DFT results

Crystal & Space group & System & Method & Result \\
\hline
TiZn3 & P4/mmm & - & vdW-DF3-opt2 & D(E) averaged from about 0.2 eV below to about 0.2 eV above EF 0.530 states/eV per atom \\
BaLaCu2As2 & No. 164 & - & DFT-PBEsol & D(E) averaged from about 0.2 eV below to about 0.2 eV above EF 0.612 states/eV per atom; Voigt–Reuss–Hill shear modulus 45.21 GPa; modulus of elasticity (Hill average) 113.1 GPa; elastic constant C11 152.7 GPa; elastic constant C12 50.17 GPa; elastic constant C13 42.28 GPa \\
LaPdGa & No. 187 & - & DFT-PBEsol & D(E) averaged from about 0.2 eV below to about 0.2 eV above EF 0.812 states/eV per atom; mean carrier speed at the Fermi energy 4.370 10⁵ m/s; Voigt–Reuss–Hill shear modulus 15.46 GPa; modulus of elasticity (Hill average) 43.54 GPa; elastic constant C11 127.3 GPa; elastic constant C12 108.5 GPa \\
LaAg4Zn2 & No. 139 & - & WC & D(E) averaged from about 0.2 eV below to about 0.2 eV above EF 0.488 states/eV per atom \\
Sr2Fe2OSe2F2 & No. 139 & at 12 GPa & r²SCAN-L & D(E) averaged from about 0.2 eV below to about 0.2 eV above EF 0.405 states/eV per atom; degree of spin polarisation around EF 31.09 %; largest on-site spin moment 3.223 μ_B \\
NbCoNiAl & No. 216 & -1% axial strain in the [111] direction & DFT-PBEsol & D(E) averaged from about 0.2 eV below to about 0.2 eV above EF 1.006 states/eV per atom; mean carrier speed at the Fermi energy 2.103 10⁵ m/s; degree of spin polarisation around EF -21.16 %; largest on-site spin moment 0.478 μ_B; E_strain 1.030 meV atom⁻¹; uniaxial stress σ (positive in tension) -2.377 GPa \\
scandium monogermanide & No. 63 & - & DFT-PBEsol & D(E) averaged from about 0.2 eV below to about 0.2 eV above EF 0.503 states/eV per atom; mean carrier speed at the Fermi energy 4.475 10⁵ m/s \\
HfNiSi & I4/mmm & - & DFT-PBEsol & D(E) averaged from about 0.2 eV below to about 0.2 eV above EF 0.629 states/eV per atom; Voigt–Reuss–Hill shear modulus 105.1 GPa; modulus of elasticity (Hill average) 263.7 GPa; elastic constant C11 278.6 GPa; elastic constant C12 121.9 GPa; elastic constant C13 116.4 GPa \\
MgAu2Al & Fm-3m & - & MS-PBEl & D(E) averaged from about 0.2 eV below to about 0.2 eV above EF 0.258 states/eV per atom; mean carrier speed at the Fermi energy 13.39 10⁵ m/s \\
TaPtSi & P63mc & - & DFT-PBEsol & D(E) averaged from about 0.2 eV below to about 0.2 eV above EF 0.589 states/eV per atom; Voigt–Reuss–Hill shear modulus 64.75 GPa; modulus of elasticity (Hill average) 176.4 GPa; elastic constant C11 348.7 GPa; elastic constant C12 229.8 GPa; elastic constant C13 160.4 GPa \\
Sc4Au3Al & No. 166 & at 3 GPa & vdW-DF3-opt2 & D(E) averaged from about 0.2 eV below to about 0.2 eV above EF 0.744 states/eV per atom \\
SrHg2Ga2 & No. 139 & - & HSE12s & D(E) averaged from about 0.2 eV below to about 0.2 eV above EF 0.378 states/eV per atom \\
Au3CuAg2 & C2/m & - & r²SCAN+SOC & D(E) averaged from about 0.2 eV below to about 0.2 eV above EF 0.257 states/eV per atom \\
MnNiP4 & No. 10 & - & DFT (r2SCAN) & D(E) averaged from about 0.2 eV below to about 0.2 eV above EF 0.128 states/eV per atom \\
Sr2AuCu & No. 225 & - & LDA (VWN) & D(E) averaged from about 0.2 eV below to about 0.2 eV above EF 0.769 states/eV per atom; mean carrier speed at the Fermi energy 5.629 10⁵ m/s \\
SrMgLaIn & P4mm & - & DFT (r2SCAN) & D(E) averaged from about 0.2 eV below to about 0.2 eV above EF 0.735 states/eV per atom; mean carrier speed at the Fermi energy 3.203 10⁵ m/s; ħω_p (directional average) 2.747 eV; ħω_p,ab 2.824 eV; c-axis Drude plasma frequency 2.584 eV; ρ0λ averaged over transport directions 27.14 10⁻¹⁶ Ω m² \\
ZrVGa & No. 129 & - & DFT-PBEsol & D(E) averaged from about 0.2 eV below to about 0.2 eV above EF 0.955 states/eV per atom \\
osbornite (titanium nitride) & - & +2.4% [001]/[110] shear strain & r²SCAN-L & D(E) averaged from about 0.2 eV below to about 0.2 eV above EF 0.433 states/eV per atom; mean carrier speed at the Fermi energy 6.795 10⁵ m/s; E_strain 2.975 meV atom⁻¹; shear stress 4.134 GPa \\
Nb4ZnSiC2 & P-6m2 & on the lattice of Nb4ZnAlC2 & N12 & D(E) averaged from about 0.2 eV below to about 0.2 eV above EF 0.513 states/eV per atom \\
MnAl2 & No. 123 & lattice fixed to that of MnGa2 & DFT (r2SCAN) & D(E) averaged from about 0.2 eV below to about 0.2 eV above EF 0.424 states/eV per atom; mean carrier speed at the Fermi energy 5.237 10⁵ m/s; degree of spin polarisation around EF -21.92 %; largest on-site spin moment 2.260 μ_B \\
Au2HgGeTe4 & No. 121 & - & AM05 & D(E) averaged from about 0.2 eV below to about 0.2 eV above EF 0.150 states/eV per atom \\
dizirconium silicide & No. 140 & lattice fixed to that of Zr2Ge & TM & D(E) averaged from about 0.2 eV below to about 0.2 eV above EF 0.526 states/eV per atom \\
copper aluminum ditelluride & No. 160 & +4.5% uniaxial deformation along [1-100], cell otherwise fixed & rev-vdW-DF2 & D(E) averaged from about 0.2 eV below to about 0.2 eV above EF 0.119 states/eV per atom \\
TiV2CN2 & P-3m1 & on the lattice of TiNb2CN2 & HSEsol & D(E) averaged from about 0.2 eV below to about 0.2 eV above EF 0.501 states/eV per atom \\
TiPdGe & P-62m & - & LDA (VWN) & D(E) averaged from about 0.2 eV below to about 0.2 eV above EF 0.557 states/eV per atom \\
La2Pt2Zn & No. 71 & - & MS-B86bl & D(E) averaged from about 0.2 eV below to about 0.2 eV above EF 0.657 states/eV per atom \\
YPd & No. 63 & -1.2% axial strain in the [010] direction & TPSS & D(E) averaged from about 0.2 eV below to about 0.2 eV above EF 0.673 states/eV per atom; mean carrier speed at the Fermi energy 4.750 10⁵ m/s \\
NiAg7 & No. 225 & - & OFR2 & D(E) averaged from about 0.2 eV below to about 0.2 eV above EF 0.292 states/eV per atom \\
V4Cr & No. 166 & +1.5% [11-20]/[0001] shear strain & DFT (r2SCAN) & D(E) averaged from about 0.2 eV below to about 0.2 eV above EF 1.313 states/eV per atom; E_strain 0.584 meV atom⁻¹; shear stress 1.016 GPa \\
KInSe & No. 63 & lattice fixed to that of KAuSe & DFT (r2SCAN) & D(E) averaged from about 0.2 eV below to about 0.2 eV above EF 0.340 states/eV per atom \\
HfNbC & No. 160 & - & HISS+SOC & D(E) averaged from about 0.2 eV below to about 0.2 eV above EF 0.500 states/eV per atom; mean carrier speed at the Fermi energy 5.138 10⁵ m/s \\
MgZr3C & No. 221 & - & DFT (r2SCAN) & D(E) averaged from about 0.2 eV below to about 0.2 eV above EF 0.480 states/eV per atom \\